DFT results

Calculations on CaLa3Co3C3 (Amm2) with r²SCAN yield a heat of formation of -0.14 eV per atom.